Calculated properties

hexagonal Na$_{2}$AgAuSe$_{2}$ (P-6m2) (at the lattice parameters of Na$_{2}$AgAuTe$_{2}$) was studied in HSE12s, where its theoretical band gap equals 0.00 eV.
Within mTASK, C22H12S2 (P1) is found to have an electron effective mass of 2.76 mₑ.